Simulation summary

| formula | space group | case | functional | result |
|---|---|---|---|---|
| BaCu2Si | P63/mmc | - | r²SCAN | ΔH<sub>f</sub> -0.29 eV/atom |
| Ta-Nb-Fe-Pt compound TaNbFe<sub>4</sub>Pt<sub>2</sub> | P4/mmm, #123 | no spin | SCAN+rVV10 | density of electronic states g(E) within roughly 0.4 eV on either side of the Fermi level 1.036 states/eV per atom |
| copper indium gallium telluride (Cu<sub>2</sub>InGaTe<sub>4</sub>) | I-42m, #121 | - | GGA-PBEsol | ΔH<sub>f</sub> -0.24 eV/atom |
| zirconium molybdenum oxide (ZrMo<sub>2</sub>O<sub>8</sub>) | C2/m, #12 | +1.6% uniaxial strain along [001] | LDA | CBM effective mass 0.97 mₑ |